First-principles data

At the DFT (LDA) level, B3SbN2As2 in P3m1 shows a formation energy from the elements of 0.11 eV/atom.

At the DFT (LDA) level, CoNiGe₂ (cobalt nickel germanide) in P2₁, No. 4 (keeping the CoPdGe₂ lattice) shows an average DOS within approximately ±0.2 eV of the Fermi level of 0.547 states/eV per atom.

According to HSE06@PBE, B₄N₃P in Imm2, No. 44 has a calculated Eg^dir of 2.165 eV.

Experimentally, unstrained BP (phase not stated) has a band gap of 2.1 eV (indirect, approximate). At the GFN1-xTB (tight binding) level, wurtzite boron phosphide in P6₃mc, No. 186 ((0001) plane strained biaxially by +1%) shows a calculated band gap of 2.59 eV.

At the DFT-PBEsol level, Ga₂PAs in P4̄m2, No. 115 (keeping the In₂PAs lattice) shows a mean nearest-neighbor separation of 2.576 Å and a ⟨d⟩ from the Ga site to its 4 NNs of 2.590 Å.

According to PET-OMat-S (machine-learned potential), CdS in P3m1 (-3% biaxial strain in the (0001) plane) has an energy relative to the unstrained structure of 14.03 meV atom⁻¹ and a mean biaxial stress (tension positive) of -2.899 GPa.

At the DFT-PBE level, B8 manganese(II) oxide shows a calculated Eg^dir of 0.869 eV.

According to revTPSS, the Pt-Ag-Li-In compound Pt₄AgLiIn₂ in P4/mmm, No. 123 (keeping the Pt₄AgCuIn₂ lattice) has an average DOS within approximately ±0.2 eV of the Fermi level of 0.262 states/eV per atom.

At the optB88-vdW level, TiCl4 in P2/c (on the lattice of ZrCl4) shows a hole effective mass (harmonic mean over directions) of 2.756 m0.

According to DFT-PBEsol, TiBiFe2O6 in R3 (+2.4% uniaxial strain along [1-100], other dimensions held) (remark: not the ground state) has a mean nearest-neighbor separation of 1.983 Å and a shortest Fe–neighbor distance in the first coordination shell of 1.949 Å.

At the DFT-PBE level, TaWN₂ (tantalum tungsten nitride) in P3m1, No. 156 ((0001) plane strained biaxially by -0.8%) shows a calculated band gap of 0.00 eV.

In the lab, Ta (Im-3m) shows a bulk modulus of 196.3 GPa (bcc, polycrystal, 298 K). At the LAK level, bcc tantalum shows a bulk elastic modulus of 192 GPa.

According to DFT-PBEsol, Pb3HfNb2O9 in Cmmm (-1.2% biaxial strain in the (001) plane) has a calculated band gap of 0.00 eV.

According to DFT-PBEsol, Mg₃FeSi₂O₈ in Pmc2₁, No. 26 ((001) plane strained biaxially by +2%) has a net magnetic moment μ of 0.29 μ_B/atom.

According to SevenNet-l3i5 (machine-learned potential), IrCo₃Si₄ (iridium cobalt silicide) in R3, No. 146 has a mean atomic volume of 11.6 A^3/atom.

According to PET-OMAD-S (machine-learned potential), Zn4TeSSe2 in P3m1 (+1% biaxial strain in the (0001) plane) has a mean atomic volume of 23.2 A^3/atom.

Measurements on Cu (fcc, Fm-3m) find a density of 8.9 g/cm³. According to DFT-PBEsol, copper in I4/mmm, No. 139 has a lattice parameter along the a axis of 2.896 Å, a lattice parameter c of 2.743 Å, a mass per unit volume of 9.171 g cm⁻³ and a mean nearest-neighbor separation of 2.465 Å.

According to DFT-PBE, the Au-Bi compound AuBi₃ in Pm3̄m, No. 221 (remark: doubtful) has an average DOS within approximately ±0.2 eV of the Fermi level of 0.559 states/eV per atom, a ⟨vF⟩ of 5.823 10⁵ m/s and a structural energy difference relative to the Fm3̄m form of 10.85 meV atom⁻¹.

According to DFT-PBEsol, MgNiTi₄O₈ (magnesium nickel titanium oxide) in F4̄3m, No. 216 (remark: doubtful) has an average DOS within approximately ±0.4 eV of the Fermi level of 0.551 states/eV per atom.

At the DFT-PBE level, InGa₄AlP₆ (indium gallium aluminum phosphide) in Cm, No. 8 shows a calculated band gap of 1.36 eV.

At the HSE06@PBE level, a 2D sheet of SnGeS₂Se₂ shows an electron affinity of 5.51 eV.

According to DFT-PBE, MoTiC₂ (molybdenum titanium carbide) in P6₃mc, No. 186 (at 6 gigapascals) has a mass per unit volume of 6.064 g cm⁻³, a mean nearest-neighbor separation of 2.041 Å and a ⟨d⟩ from the Ti site to its 4 NNs of 2.052 Å.

According to PBE+U, IrSbFe₂O₆ in Cmc2₁, No. 36 has a formation energy from the elements of -1.31 eV/atom.

According to DFT (LDA), NaZnHI₂ in Pmmm, No. 47 has a formation energy from the elements of -0.79 eV/atom.

According to DFT-PBEsol, KLaZr₂O₆ (potassium lanthanum zirconium oxide) in Pmm2, No. 25 (remark: doubtful: it includes the strain energy of another functional's geometry) has a formation energy from the elements of -3.27 eV/atom.

According to MACE-MPA-0 (machine-learned potential), SrAgNiAs₂ (strontium silver nickel arsenide) in I4̄m2, No. 119 has a mean atomic volume of 20.4 A^3/atom.

According to GW (G0W0@PBE), Ru₄Ge₃Si in R3, No. 146 (remark: doubtful: the step to a band edge, which was taken from another method's bands, may not hold here) has a calculated Eg^dir of 0.364 eV.

At the DFT (LDA) level, a 2D sheet of titanium tribromide (in-plane strain: +0.75%, biaxial) shows a calculated band gap of 0.00 eV.

According to DFT-PBE, BiInO₂S in I4mm, No. 107 (keeping the BiInO₂Se lattice) has a mean nearest-neighbor separation of 2.432 Å and a ⟨d⟩ from the S site to its 21 NNs of 3.571 Å.

At the PET-OMat-S (machine-learned potential) level, LuAP in Imma, No. 74 (+1.5% shear, axes [100] and [010]) shows an energy relative to the unstrained structure of 0.742 meV atom⁻¹ and a shear stress component of 1.552 GPa.

At the DFT (LDA) level, Ge₅Sn in P3m1, No. 156 shows a calculated band gap of 0.00 eV.

Measurements on LuPO4 (I41/amd) find a band gap of 8.27 eV (approximate). According to DFT-PBE, xenotime-type lutetium phosphate has a calculated band gap of 6.07 eV.